We ran HSE06 on EuCrO4 [I41/amd] and found that its maximum site-projected spin moment is 6.015 μ_B. When the (111) L12-ordered CoPt₃ surface (8.8 Å thick film) is calculated with HSE06, the computed energy gap is 0.00 eV. When Cu₂CoBr₄ [I4̄2m] is calculated with r2SCAN, the hole effective mass (harmonic mean over directions) is 1.107 m0 and the maximum site-projected spin moment is 2.472 μ_B. We ran HSE03 on the (100) Rh₃Cu surface [I4/mmm] (5.6 Å thick film) (remark: doubtful) and found that its electronic density of states near the Fermi level (within about 0.2 eV) is 0.932 states/eV per atom. When TlCrC₂O₆ [R3̄] is calculated with PBEsol, the computed widest gap in the density of states around E_F is 1.722 eV and the computed HOMO-LUMO energy gap ΔE_HL is 1.722 eV. When the (100) Ba₂Cu₃Se₂O₂ surface [I4/mmm] (4.0 Å thick film) is calculated with PBEsol (remark: doubtful), the electronic density of states near the Fermi level (within about 0.2 eV) is 0.442 states/eV per atom. We ran GW (G0W0 from HSE06) on Nb₂FeNiSn₂ [I4̄2d] and found that its computed energy gap is 0.32 eV. When a Mg dopant on an Al site (site 1 of 2) in Ga₃Al₂N₄P [Cm] (1 out of 6) is calculated with HSE06 (remark: doubtful), the computed widest gap in the density of states around E_F is 0.867 eV, the total spin moment m_s of the cell is 0.000 μ_B and the maximum site-projected spin moment is 0.000 μ_B. When the (001) HfIn₂ surface [I4₁/amd] (13.4 Å thick film) is calculated with r2SCAN, the surface energy is 1.21 J/m². When the (010) FePt₃Ga surface [C2/c] (7.2 Å thick film) is calculated with r2SCAN (remark: doubtful), the electronic density of states near the Fermi level (within about 0.2 eV) is 0.762 states/eV per atom and the spin polarization around the Fermi energy is -57.33 %. We ran r²SCAN+SOC on the (101̄1) facet of Li₆UO₆ (hexalithium uranate) [R3̄m] (10.3 Å thick film) and found that its surface energy is 0.52 J/m². When TaIrSi [Pnma] is calculated with LDA, the electronic density of states near the Fermi level (within about 0.4 eV) is 0.329 states/eV per atom.